Relaxed structures from a DFT study of these cases:
- tetrakis(dimethylamido)hafnium adsorbed on a full inhibitor layer of bis(dimethylamino)dimethylsilane (bound by SiMe2(NMe2)2 + H* → SiC4H12N* + C2H7N; 1.9 per nm²) on a disordered RuO2 layer on Ru(0001), with 3.8 OH per nm² (a model of ruthenium's native oxide)
- the reaction O-H* + Hf(NMe2)4 → O-Hf(NMe2)3* + HNMe2 (Hf(NMe2)4 = tetrakis(dimethylamido)hafnium) at a full inhibitor layer of bis(dimethylamino)dimethylsilane (bound by SiMe2(NMe2)2 + H* → SiC4H12N* + C2H7N; 1.9 per nm²) on a disordered RuO2 layer on Ru(0001), with 3.8 OH per nm² (a model of ruthenium's native oxide)
- the reaction Hf(NMe2)4 → C8H23HfN4* + H* (by C-H scission; Hf(NMe2)4 = tetrakis(dimethylamido)hafnium) at a full inhibitor layer of bis(dimethylamino)dimethylsilane (bound by SiMe2(NMe2)2 + H* → SiC4H12N* + C2H7N; 1.9 per nm²) on a disordered RuO2 layer on Ru(0001), with 3.8 OH per nm² (a model of ruthenium's native oxide)
- the reaction O-[C4H12NSi]* + Hf(NMe2)4 → O-Hf(NMe2)3* + [C4H12NSi]NMe2 (Hf(NMe2)4 = tetrakis(dimethylamido)hafnium) at a full inhibitor layer of bis(dimethylamino)dimethylsilane (bound by SiMe2(NMe2)2 + H* → SiC4H12N* + C2H7N; 1.9 per nm²) on a disordered RuO2 layer on Ru(0001), with 3.8 OH per nm² (a model of ruthenium's native oxide)
- tetrakis(dimethylamido)hafnium adsorbed on a full inhibitor layer of bis(dimethylamino)dimethylsilane (bound by SiMe2(NMe2)2 + H* → SiC4H12N* + C2H7N; 1.9 per nm²), less one molecule per cell, on a disordered RuO2 layer on Ru(0001), with 3.8 OH per nm² (a model of ruthenium's native oxide)
- the reaction O-H* + Hf(NMe2)4 → O-Hf(NMe2)3* + HNMe2 (Hf(NMe2)4 = tetrakis(dimethylamido)hafnium) at a full inhibitor layer of bis(dimethylamino)dimethylsilane (bound by SiMe2(NMe2)2 + H* → SiC4H12N* + C2H7N; 1.9 per nm²), less one molecule per cell, on a disordered RuO2 layer on Ru(0001), with 3.8 OH per nm² (a model of ruthenium's native oxide)

They can include metastable forms and reference structures, such as a clean host or a free molecule. Learned potentials proposed many of the starting structures, and made any amorphous part.

A slab (C20H63HfN7O35Ru91Si3, net moment 1.9 μB), relaxed in r2SCAN+rVV10 with the first 25 atoms held:
220
Lattice="13.485 0 0 -6.7425 11.6784 0 0 0 30" pbc="T T F"
Ru 1.348 0.779 6
Ru 4.045 0.779 6
Ru 6.742 0.779 6
Ru 9.439 0.779 6
Ru 12.136 0.779 6
Ru 0 3.114 6
Ru 2.697 3.114 6
Ru 5.394 3.114 6
Ru 8.091 3.114 6
Ru 10.788 3.114 6
Ru -1.349 5.45 6
Ru 1.348 5.45 6
Ru 4.045 5.45 6
Ru 6.742 5.45 6
Ru 9.439 5.45 6
Ru -2.697 7.786 6
Ru 0 7.786 6
Ru 2.697 7.786 6
Ru 5.394 7.786 6
Ru 8.091 7.786 6
Ru -4.046 10.121 6
Ru -1.349 10.121 6
Ru 1.348 10.121 6
Ru 4.045 10.121 6
Ru 6.742 10.121 6
Ru 5.387 1.55 8.014
Ru -1.352 3.901 8.046
Ru 1.336 3.897 8.035
Ru 4.026 3.9 8.045
Ru 6.757 3.889 8.044
Ru 9.429 3.883 8.006
Ru -2.682 6.224 8.034
Ru -0.026 6.24 8.035
Ru -4.045 8.55 8.039
Ru -1.351 8.569 8.039
Ru 1.361 8.567 8.04
Ru 6.741 8.553 8.022
Ru -5.384 10.922 8.029
Ru -2.706 10.898 8.035
Ru 0.008 1.545 8.078
Ru 10.794 1.543 8.051
Ru 2.665 1.573 8.075
Ru 8.097 1.555 8.066
Ru 2.734 6.236 8.063
Ru 5.4 6.208 8.099
Ru 8.075 6.235 8.061
Ru 4.078 8.583 8.079
Ru -0.002 10.89 8.052
Ru 2.709 10.868 8.082
Ru 5.391 10.92 8.06
Ru 10.71 3.064 10.049
Ru 1.33 5.532 10.028
Ru 6.814 10.253 10.045
Ru 6.677 0.762 10.097
Ru 9.453 0.831 10.147
Ru 4.03 0.902 10.115
Ru 5.482 3.066 10.069
Ru -0.06 3.212 10.093
Ru 9.436 5.429 10.05
Ru -2.698 7.749 10.083
Ru -0.022 7.8 10.096
Ru 2.782 7.795 10.119
Ru 8.16 7.781 10.124
Ru 1.247 10.04 10.139
Ru -4.002 10.085 10.092
Ru -1.309 10.131 10.147
Ru 12.175 0.841 10.197
Ru 8.087 3.02 10.209
Ru 2.524 3.164 10.171
Ru -1.326 5.432 10.196
Ru 6.777 5.382 10.153
Ru 4.103 5.467 10.224
Ru 5.433 7.708 10.178
Ru 1.323 0.84 10.265
Ru 4.249 10.074 10.274
O 2.603 10.79 11.371
O 9.479 2.353 11.592
O -2.769 9.917 11.783
O -0.609 4.265 11.854
O 6.461 0.784 12.014
O 3.99 1.431 11.981
O 9.47 5.106 11.983
O 1.188 6.138 11.978
Ru 4.134 3.449 12.133
O 5.67 7.472 12.12
O 8.451 7.689 12.137
O 2.983 8.038 12.104
O 12.042 1.24 12.159
O 2.176 3.5 12.151
Ru 6.848 8.989 12.242
O 5.111 10.049 12.214
O 1.323 1.105 12.284
O 6.782 4.961 12.324
Ru 6.562 11.455 12.344
Ru -3.887 11.598 12.334
Ru 6.559 2.76 12.402
O 4.155 5.405 12.455
Ru -0.285 7.538 12.629
Ru -3.001 8.075 12.604
Ru 1.659 9.435 12.639
Ru -2.161 5.496 12.739
Ru -0.848 10.545 12.716
O -5.369 10.333 12.882
Ru 0.91 4.653 13.192
Ru 8.243 5.943 13.27
Ru 2.62 6.486 13.288
Ru 9.091 2.944 13.485
O 10.904 3.735 13.484
O -1.425 8.782 13.509
Ru 5.793 6.167 13.562
O 0.733 10.709 13.689
O -0.554 5.907 13.787
O -3.391 6.591 13.826
O 1.237 7.906 13.819
O -2.422 11.284 13.833
H 7.63 0.939 13.867
O 5.061 3.039 13.86
O 7.486 1.898 14.03
Ru 11.855 2.063 13.975
H 3.998 9.934 14.134
O 10.073 1.491 14.168
O 12.742 0.23 14.388
O 0.23 3.067 14.363
O 7.27 7.105 14.43
H 5.233 3.8 14.466
O 8.361 4.375 14.463
O 2.201 5.052 14.536
O 4.182 7.065 14.538
H 5.282 11.285 14.565
H 2.451 9.994 15.003
C 3.52 9.803 15.114
H 6.874 4.624 15.219
H 6.393 8.86 15.212
H -4.243 9.266 15.312
H -5.011 10.834 15.335
O 6.003 5.056 15.42
Si -2.579 11.112 15.481
H 3.433 1.752 15.554
H -2.333 4.655 15.663
Si 3.835 8.092 15.779
C -4.195 10.256 15.774
H 3.877 10.582 15.796
H 5.128 1.639 15.915
H -0.446 8.362 15.869
N 11.758 2.651 16.031
Si 0.035 3.074 15.998
C 4.168 1.17 16.114
H 9.849 3.572 16.15
H 3.622 4.737 16.112
H 1.572 7.217 16.087
H -2.194 8.361 16.077
N -1.296 10.257 16.227
H 0.799 10.368 16.214
H 6.73 0.244 16.338
C 10.896 3.821 16.311
H -0.303 5.5 16.289
H 8.999 5.784 16.277
H -4.049 7.482 16.339
C 6.297 9.015 16.285
H 0.634 0.737 16.398
C -1.272 8.822 16.425
H 6.56 2.8 16.454
H 6.08 10.075 16.469
H 10.285 1.284 16.634
H 11.946 0.659 16.709
H 8.233 2.337 16.716
H 7.255 8.766 16.732
C -0.062 10.882 16.655
C 0.226 4.715 16.831
C 2.376 7.508 16.762
H -4.387 10.146 16.843
C 11.319 1.531 16.88
C 0.858 1.681 16.898
H 1.937 1.768 16.948
H 1.267 5.016 16.877
N 5.234 8.161 16.867
C 3.636 4.142 17.02
C 9.211 6.609 16.96
H 3.955 1.216 17.183
C 7.334 2.728 17.215
H 2.764 3.528 17.239
H 11.023 4.122 17.353
H 2.611 6.654 17.4
H 1.999 8.313 17.399
Hf 6.429 5.694 17.525
H -3.358 6.361 17.523
H -1.144 8.579 17.491
H 0.045 10.844 17.75
N 7.579 4.009 17.837
N 4.638 4.157 17.796
N 8.094 6.856 17.85
H 0.478 1.634 17.923
H 11.376 1.81 17.938
H 7.029 1.961 17.946
H -0.166 4.665 17.852
H 4.548 9.84 17.991
C 4.858 8.795 18.149
H -4.694 8.78 18.383
H 9.39 3.198 18.547
H 4.044 8.265 18.629
H 5.127 2.341 18.67
C 8.455 7.838 18.841
H 5.714 8.793 18.824
C 4.623 3.267 18.948
C 8.581 3.865 18.872
H 9.018 4.831 19.129
H 3.645 6.248 19.113
H 3.603 3.031 19.265
N 5.721 6.096 19.461
H -4.192 7.489 19.47
H 7.614 8.065 19.496
H 8.163 3.422 19.791
H 5.18 3.719 19.763
C 4.363 6.231 19.933
H 7.626 5.878 20.345
H 4.226 7.153 20.519
H 4.075 5.402 20.602
C 6.58 5.977 20.624
H 6.311 5.1 21.239
H 6.488 6.855 21.285

A slab (C20H63HfN7O35Ru91Si3, net moment 4.7 μB), relaxed in r2SCAN+rVV10 with the first 25 atoms held:
220
Lattice="13.485 0 0 -6.7425 11.6784 0 0 0 30" pbc="T T F"
Ru 1.348 0.779 6
Ru 4.045 0.779 6
Ru 6.742 0.779 6
Ru 9.439 0.779 6
Ru 12.136 0.779 6
Ru 0 3.114 6
Ru 2.697 3.114 6
Ru 5.394 3.114 6
Ru 8.091 3.114 6
Ru 10.788 3.114 6
Ru -1.349 5.45 6
Ru 1.348 5.45 6
Ru 4.045 5.45 6
Ru 6.742 5.45 6
Ru 9.439 5.45 6
Ru -2.697 7.786 6
Ru 0 7.786 6
Ru 2.697 7.786 6
Ru 5.394 7.786 6
Ru 8.091 7.786 6
Ru -4.046 10.121 6
Ru -1.349 10.121 6
Ru 1.348 10.121 6
Ru 4.045 10.121 6
Ru 6.742 10.121 6
Ru 10.801 1.544 8.041
Ru 5.385 1.567 8.035
Ru -1.349 3.905 8.038
Ru 1.337 3.897 8.035
Ru 4.03 3.894 8.043
Ru 6.742 3.885 8.048
Ru 9.424 3.875 8.009
Ru -2.68 6.222 8.033
Ru -0.026 6.237 8.039
Ru 8.08 6.243 8.045
Ru -4.042 8.552 8.041
Ru -1.352 8.563 8.04
Ru 1.358 8.566 8.047
Ru 6.743 8.559 8.024
Ru -5.378 10.919 8.037
Ru -2.707 10.903 8.041
Ru 0.001 10.882 8.043
Ru 0.017 1.537 8.08
Ru 2.673 1.565 8.082
Ru 8.085 1.557 8.065
Ru 2.722 6.238 8.06
Ru 5.394 6.224 8.073
Ru 4.072 8.593 8.083
Ru 2.702 10.86 8.082
Ru 5.387 10.918 8.063
Ru 10.725 3.072 10.03
Ru 9.421 5.42 10.037
Ru 1.334 5.528 10.038
Ru 6.678 0.734 10.109
Ru 9.472 0.807 10.128
Ru 4.041 0.889 10.146
Ru 5.474 3.073 10.12
Ru -0.056 3.197 10.079
Ru 6.765 5.421 10.108
Ru -2.702 7.739 10.086
Ru -0.029 7.793 10.102
Ru 2.771 7.794 10.131
Ru 8.144 7.794 10.119
Ru -3.979 10.082 10.108
Ru -1.308 10.103 10.116
Ru 6.804 10.247 10.055
Ru 12.179 0.836 10.187
Ru 8.059 3.039 10.195
Ru 2.549 3.146 10.162
Ru -1.332 5.419 10.202
Ru 4.084 5.464 10.172
Ru 5.416 7.721 10.173
Ru 1.248 10.022 10.151
Ru 1.343 0.818 10.286
Ru 4.229 10.101 10.294
O 2.566 10.742 11.431
O 9.504 2.357 11.531
O -0.665 4.22 11.848
O -2.752 9.837 11.83
O 6.659 0.281 12.011
O 4.072 1.368 12.045
O 9.38 5.12 11.954
O 1.174 6.093 11.996
O 12.084 1.276 12.144
O 2.151 3.467 12.114
O 6.754 5.233 12.116
O 5.549 7.581 12.13
O 2.963 7.973 12.141
O 8.393 7.711 12.159
O 5.096 10.118 12.232
O 1.382 1.084 12.309
Ru 4.039 3.41 12.263
Ru 6.805 9.03 12.261
Ru 6.733 2.122 12.371
O 4.09 5.398 12.38
Ru -3.857 11.536 12.366
Ru 6.582 11.486 12.367
Ru -3.058 7.996 12.622
Ru -2.242 5.437 12.713
Ru -0.311 7.47 12.652
Ru 1.661 9.334 12.701
Ru -0.837 10.27 12.795
O -5.378 10.32 12.936
Ru 0.844 4.589 13.185
Ru 8.136 5.975 13.225
O 5.517 3.089 13.322
Ru 8.952 2.793 13.4
O 10.753 3.679 13.424
Ru 2.613 6.395 13.365
Ru 5.683 6.184 13.465
O -1.504 8.586 13.628
O -0.627 5.821 13.766
O -3.475 6.5 13.829
Ru 11.768 2.075 13.941
O 1.215 7.785 13.877
O 0.693 10.454 13.887
O -2.369 11.183 13.889
O 10.037 1.37 14.029
H 7.746 0.741 14.236
O 8.147 4.301 14.24
O 7.475 1.684 14.257
O 12.683 0.25 14.393
O 0.134 3.046 14.426
O 7.087 7.104 14.443
H 3.978 9.288 14.381
O 2.182 4.968 14.536
H 5.216 11.295 14.499
O 4.196 6.762 14.708
H 6.585 4.336 14.902
O 5.77 4.878 15.02
H 3.343 10.859 14.968
H 2.387 9.4 15.157
C 3.408 9.784 15.172
H -4.965 10.934 15.369
H 2.297 0.921 15.502
H -2.475 4.862 15.538
Si -2.497 11.105 15.546
H 4.065 3.536 15.791
H -2.982 7.679 15.759
H 5.402 1.597 15.872
N 11.507 2.826 15.95
H 9.639 3.81 15.851
H -0.641 8.198 15.917
C -4.254 11.59 15.877
Si -0.214 3.216 16.035
H -0.47 5.668 15.995
H 2.096 7.323 16.018
H 6.412 8.834 16.012
H 6.508 0.266 16.13
C 10.663 4.026 16.138
H -4.192 8.921 16.109
H 2.396 3.279 16.163
C 5.482 0.596 16.297
N -2.2 9.576 16.269
H 9.94 1.538 16.445
H 7.817 4.425 16.425
H 7.786 6.956 16.403
C -3.207 8.547 16.393
H -0.118 9.815 16.372
H 6.322 10.534 16.451
C 3.363 3.468 16.628
C 0.013 4.941 16.647
H 1.079 5.166 16.636
Hf 4.871 5.79 16.613
C -0.881 9.06 16.555
H 11.544 0.846 16.688
C 10.956 1.752 16.78
H 7.493 2.726 16.75
Si 4.178 9.442 16.818
C 6.024 9.529 16.764
H 0.229 0.944 16.908
H -4.472 11.571 16.947
H 1.762 10.929 16.955
C 2.214 7.588 17.065
H 3.655 2.592 17.225
C 7.453 3.739 17.182
H 10.685 4.31 17.196
C 0.396 1.959 17.262
H 1.629 8.49 17.272
H 5.314 0.644 17.377
N 3.372 4.681 17.438
N 3.648 7.79 17.407
H -3.262 8.194 17.433
H 1.441 2.054 17.534
C 7.729 6.867 17.488
N 6.109 4.053 17.573
H -0.809 8.734 17.605
H -0.375 5.052 17.664
H 1.811 6.785 17.678
H 6.514 9.304 17.711
H 10.924 2.058 17.832
H 8.459 6.115 17.824
N 6.391 6.534 17.927
H 8.045 7.821 17.93
N 3.588 10.619 17.945
C 2.207 11.06 17.944
H 8.145 3.758 18.04
H 8.885 0.447 18.197
H -0.198 2.109 18.171
H 1.578 4.684 18.595
H 5.855 2.296 18.661
C 2.655 4.5 18.68
H 1.583 10.517 18.671
C 5.8 3.385 18.807
C 3.714 7.875 18.884
H 2.762 3.468 19.045
H 5.337 10.713 19.102
H 4.81 3.638 19.168
H 4.682 8.25 19.208
C 4.283 10.989 19.158
H 10.976 0.396 19.313
H 3.556 6.895 19.33
H 2.936 8.542 19.268
C 6.4 6.399 19.365
H 3.031 5.153 19.471
H 6.536 3.624 19.589
H 7.203 5.719 19.69
H 5.46 6.006 19.754
H 6.597 7.365 19.856
H 3.854 10.516 20.055

A slab (C14H45HfN5O35Ru91Si2, net moment 0.9 μB), relaxed in r2SCAN+rVV10 with the first 25 atoms held:
193
Lattice="13.485 0 0 -6.7425 11.6784 0 0 0 30" pbc="T T F"
Ru 1.348 0.779 6
Ru 4.045 0.779 6
Ru 6.742 0.779 6
Ru 9.439 0.779 6
Ru 12.136 0.779 6
Ru 0 3.114 6
Ru 2.697 3.114 6
Ru 5.394 3.114 6
Ru 8.091 3.114 6
Ru 10.788 3.114 6
Ru -1.349 5.45 6
Ru 1.348 5.45 6
Ru 4.045 5.45 6
Ru 6.742 5.45 6
Ru 9.439 5.45 6
Ru -2.697 7.786 6
Ru 0 7.786 6
Ru 2.697 7.786 6
Ru 5.394 7.786 6
Ru 8.091 7.786 6
Ru -4.046 10.121 6
Ru -1.349 10.121 6
Ru 1.348 10.121 6
Ru 4.045 10.121 6
Ru 6.742 10.121 6
Ru 10.799 1.543 8.044
Ru 5.387 1.566 8.038
Ru -1.35 3.905 8.042
Ru 1.338 3.895 8.031
Ru 4.035 3.891 8.04
Ru 6.746 3.88 8.047
Ru 9.426 3.882 8.014
Ru -2.684 6.22 8.037
Ru -0.03 6.238 8.042
Ru 2.719 6.234 8.047
Ru -4.045 8.55 8.048
Ru -1.356 8.565 8.044
Ru 1.35 8.566 8.043
Ru 6.748 8.56 8.022
Ru -5.376 10.919 8.037
Ru -2.707 10.903 8.042
Ru -0.001 10.885 8.04
Ru 0.015 1.541 8.084
Ru 2.676 1.565 8.081
Ru 8.086 1.558 8.072
Ru 5.4 6.22 8.06
Ru 8.086 6.244 8.052
Ru 4.071 8.597 8.066
Ru 2.704 10.866 8.083
Ru 5.39 10.921 8.063
Ru 10.72 3.069 10.04
Ru 1.331 5.53 10.029
Ru 6.675 0.73 10.119
Ru 9.474 0.815 10.145
Ru 5.467 3.068 10.127
Ru -0.052 3.195 10.08
Ru 6.772 5.416 10.103
Ru 9.423 5.425 10.061
Ru 4.085 5.461 10.141
Ru -2.704 7.734 10.094
Ru 5.417 7.719 10.13
Ru -0.039 7.797 10.105
Ru 2.77 7.796 10.101
Ru 8.146 7.792 10.144
Ru 1.251 10.025 10.137
Ru -3.973 10.079 10.113
Ru -1.305 10.108 10.119
Ru 6.81 10.251 10.053
Ru 12.18 0.839 10.194
Ru 4.042 0.883 10.154
Ru 8.077 3.038 10.209
Ru 2.562 3.153 10.162
Ru -1.33 5.421 10.209
Ru 1.341 0.819 10.266
Ru 4.234 10.095 10.281
O 2.577 10.745 11.414
O 9.516 2.367 11.574
O -0.7 4.246 11.846
O -2.78 9.813 11.838
O 6.645 0.26 12.017
O 9.389 5.115 11.991
O 1.138 6.121 11.972
O 4.064 1.36 12.059
O 2.145 3.48 12.092
O 6.811 5.227 12.102
O 5.571 7.561 12.064
O 2.964 7.976 12.089
O 12.058 1.274 12.155
O 8.373 7.688 12.204
O 5.091 10.1 12.226
O 1.377 1.073 12.292
Ru 4.039 3.368 12.279
O 4.085 5.376 12.294
Ru 6.802 9.022 12.253
Ru 6.792 2.109 12.355
Ru -3.862 11.526 12.384
Ru 6.565 11.481 12.357
Ru -0.334 7.486 12.687
Ru -3.072 7.981 12.651
Ru 1.669 9.331 12.67
Ru -2.236 5.443 12.761
Ru -0.831 10.249 12.812
O -5.394 10.329 12.929
O 5.586 3.134 13.247
Ru 0.847 4.607 13.151
Ru 8.143 5.947 13.288
Ru 2.604 6.407 13.296
Ru 5.64 6.146 13.364
Ru 8.979 2.814 13.488
O 10.787 3.688 13.521
O -1.529 8.591 13.671
O -0.604 5.825 13.801
O -3.491 6.498 13.878
O 1.249 7.798 13.863
O 0.734 10.435 13.86
O -2.389 11.174 13.868
Ru 11.798 2.051 13.981
O 10.053 1.395 14.154
H 7.748 0.738 14.266
O 7.455 1.673 14.263
O 0.156 3.065 14.337
O 8.161 4.29 14.334
O 12.704 0.22 14.377
O 4.16 6.962 14.412
O 2.218 4.955 14.478
H 5.244 11.263 14.52
O 7.004 7.058 14.57
H 6.348 4.368 15.013
O 5.564 4.943 15.066
H 3.482 1.941 15.358
H 5.225 1.883 15.509
H 3.858 10.275 15.479
H -4.901 10.833 15.453
Si -2.474 11.295 15.53
H -2.544 4.61 15.734
H -4.009 9.362 15.769
C 4.3 1.44 15.886
H 3.037 8.78 15.912
N 11.73 2.654 16.05
Si -0.011 3.187 15.974
H -0.181 8.716 15.983
C -4.052 10.429 16.011
Hf 5.515 6.893 16.067
H 9.751 3.385 16.185
H -0.442 5.627 16.19
H 0.932 10.891 16.247
H -1.922 8.603 16.252
C 3.785 9.497 16.261
H 6.301 10.541 16.35
N -1.147 10.562 16.337
H 0.952 0.963 16.428
C 10.769 3.737 16.358
H 8.031 5.189 16.471
N 5.044 8.842 16.53
H 6.705 0.657 16.571
H 1.2 5.19 16.627
C -1.02 9.133 16.557
H 12.105 0.688 16.726
H 10.397 1.152 16.663
C 0.157 4.878 16.708
H 4.445 4.012 16.788
C 0.043 11.268 16.768
C 11.405 1.497 16.904
C 0.988 1.943 16.904
H 2.028 2.261 16.943
H 4.212 1.658 16.953
C 6.042 9.745 17.062
H -4.259 10.529 17.079
H 3.387 9.999 17.158
H 6.97 9.211 17.28
H 10.866 4.017 17.413
C 7.958 5.541 17.5
N 4.147 5.951 17.488
N 6.905 6.517 17.645
H -0.839 8.929 17.622
C 4.052 4.525 17.662
H 3.007 4.227 17.821
H -0.126 4.855 17.766
H 8.927 5.985 17.778
H 0.201 11.125 17.847
H 0.629 1.847 17.932
H 11.443 1.783 17.961
H 5.702 10.228 17.995
H 7.802 4.674 18.162
H 3.529 7.741 18.378
H 2.376 6.387 18.509
C 3.439 6.665 18.518
H 4.609 4.206 18.558
C 6.804 7.009 18.993
H 6.025 7.766 19.073
H 7.756 7.453 19.321
H 3.824 6.4 19.515
H 6.574 6.196 19.702

A slab (C16H52HfN6O35Ru91Si2, net moment 2.2 μB), relaxed in r2SCAN+rVV10 with the first 25 atoms held:
203
Lattice="13.485 0 0 -6.7425 11.6784 0 0 0 27.5" pbc="T T F"
Ru 1.348 0.779 6
Ru 4.045 0.779 6
Ru 6.742 0.779 6
Ru 9.439 0.779 6
Ru 12.136 0.779 6
Ru 0 3.114 6
Ru 2.697 3.114 6
Ru 5.394 3.114 6
Ru 8.091 3.114 6
Ru 10.788 3.114 6
Ru -1.349 5.45 6
Ru 1.348 5.45 6
Ru 4.045 5.45 6
Ru 6.742 5.45 6
Ru 9.439 5.45 6
Ru -2.697 7.786 6
Ru 0 7.786 6
Ru 2.697 7.786 6
Ru 5.394 7.786 6
Ru 8.091 7.786 6
Ru -4.046 10.121 6
Ru -1.349 10.121 6
Ru 1.348 10.121 6
Ru 4.045 10.121 6
Ru 6.742 10.121 6
Ru 5.384 1.557 8.026
Ru -1.35 3.903 8.049
Ru 1.334 3.9 8.023
Ru 4.029 3.9 8.035
Ru 6.745 3.885 8.048
Ru 9.431 3.888 8.016
Ru -2.685 6.222 8.04
Ru -0.028 6.24 8.039
Ru 2.724 6.24 8.046
Ru -4.044 8.545 8.044
Ru -1.351 8.568 8.044
Ru 1.356 8.569 8.039
Ru 6.748 8.559 8.023
Ru -5.38 10.921 8.033
Ru -2.705 10.894 8.039
Ru 0.012 1.541 8.087
Ru 10.798 1.544 8.052
Ru 2.664 1.561 8.073
Ru 8.096 1.553 8.065
Ru 5.407 6.212 8.071
Ru 8.08 6.237 8.065
Ru 4.075 8.593 8.065
Ru -0.002 10.891 8.052
Ru 2.709 10.87 8.083
Ru 5.392 10.922 8.064
Ru 1.345 5.532 10.022
Ru 6.683 0.753 10.1
Ru 9.458 0.832 10.149
Ru 4.036 0.883 10.114
Ru 5.433 3.073 10.092
Ru 10.714 3.065 10.052
Ru -0.043 3.205 10.089
Ru 2.576 3.169 10.124
Ru 6.771 5.364 10.138
Ru 9.431 5.429 10.074
Ru 4.094 5.459 10.149
Ru -2.694 7.746 10.096
Ru 5.433 7.715 10.131
Ru -0.017 7.799 10.1
Ru 2.781 7.803 10.102
Ru 8.16 7.783 10.145
Ru 1.25 10.04 10.142
Ru -3.997 10.076 10.104
Ru 6.816 10.261 10.056
Ru 12.182 0.844 10.208
Ru 8.113 3.05 10.161
Ru -1.317 5.426 10.202
Ru -1.299 10.126 10.15
Ru 1.325 0.831 10.286
Ru 4.246 10.078 10.274
O 2.601 10.786 11.385
O 9.477 2.353 11.603
O -0.616 4.29 11.84
O -2.736 9.894 11.793
O 6.528 0.686 12.034
O 4.007 1.334 12.001
O 9.452 5.107 12.01
O 1.22 6.175 11.96
O 5.679 7.449 12.039
O 2.221 3.506 12.099
O 3.018 8.043 12.079
O 12.05 1.261 12.178
O 8.406 7.672 12.181
Ru 6.822 8.986 12.25
O 5.097 10.05 12.228
O 1.337 1.091 12.308
Ru 4.11 3.299 12.299
O 6.835 4.874 12.268
O 4.137 5.319 12.335
Ru -3.904 11.528 12.346
Ru 6.639 2.601 12.427
Ru 6.553 11.456 12.358
Ru -0.246 7.557 12.648
Ru -3.029 8.062 12.625
Ru 1.697 9.414 12.653
Ru -0.819 10.478 12.743
Ru -2.172 5.503 12.751
O -5.4 10.31 12.919
Ru 0.934 4.672 13.142
Ru 8.19 5.92 13.303
Ru 2.687 6.467 13.27
Ru 5.727 6.08 13.407
Ru 9.135 2.922 13.517
O 10.946 3.746 13.536
O -1.437 8.732 13.536
O 5.237 2.913 13.71
O -0.529 5.915 13.758
O -3.43 6.582 13.849
O 1.314 7.88 13.845
O 0.755 10.635 13.752
H 7.731 0.866 13.95
O -2.41 11.216 13.871
Ru 11.925 2.084 14.009
O 7.563 1.824 14.099
O 10.148 1.515 14.258
O 0.277 3.12 14.328
O 12.747 0.217 14.394
O 8.407 4.348 14.444
O 4.297 7.013 14.368
O 2.272 5.033 14.483
O 7.004 7.088 14.527
H 5.251 11.309 14.548
H 3.928 9.425 14.573
H 5.463 4.045 14.897
O 5.659 4.982 15.085
H 2.415 9.959 15.356
H -4.972 11.332 15.391
C 3.443 9.63 15.532
Si -2.498 11.105 15.532
H -4.514 9.661 15.57
H 4.175 1.86 15.775
H -2.476 4.526 15.802
H 5.818 1.304 15.915
H -1.21 7.844 15.858
H -2.899 8.317 15.94
C -4.264 10.674 15.896
Si 0.151 3.289 15.964
H 2.829 7.767 15.955
H 6.054 9.777 15.994
H 3.962 10.442 16.038
N 11.933 2.639 16.088
H -0.506 5.676 16.127
H 9.196 5.832 16.125
H 0.508 9.412 16.123
C 4.791 1.07 16.208
Hf 5.442 6.829 16.222
H 9.919 3.225 16.294
H 3.588 4.298 16.302
N -1.527 9.887 16.256
C 10.913 3.649 16.436
N 3.489 8.419 16.377
C -1.92 8.498 16.378
H 0.171 11.102 16.526
H 1.082 1.107 16.616
H 7.628 3.77 16.588
H 1.173 5.42 16.582
H 12.431 0.677 16.694
H 2.303 2.37 16.662
C 0.167 5.005 16.659
H 8.563 7.398 16.672
C -0.163 10.076 16.685
H 10.704 1.082 16.771
C 11.717 1.456 16.941
C 1.262 2.144 16.89
C 8.641 6.342 16.922
N 7.334 5.764 17.033
H -4.43 10.735 16.974
C 6.212 9.673 17.071
H 4.711 1.112 17.297
H 7.157 10.182 17.285
C 7.345 4.391 17.449
C 3.731 4.467 17.368
H -1.951 8.195 17.436
H 11.024 3.942 17.485
N 6.265 8.288 17.473
N 4.373 5.74 17.617
H 5.424 10.244 17.593
H -0.118 4.974 17.716
C 3.016 8.705 17.741
H 2.209 9.442 17.742
H 4.302 3.62 17.787
H 6.353 4.085 17.773
H -0.056 9.837 17.754
H 2.744 4.437 17.852
H 9.208 6.216 17.855
H 11.824 1.723 17.998
H 1.127 2.25 17.97
H 8.078 4.221 18.247
H 2.658 7.783 18.193
H 3.845 9.08 18.341
C 6.937 8.179 18.745
H 7.959 8.592 18.71
C 4.418 5.973 19.045
H 7.008 7.141 19.072
H 4.79 6.968 19.278
H 3.416 5.875 19.492
H 6.403 8.736 19.535
H 5.06 5.237 19.561
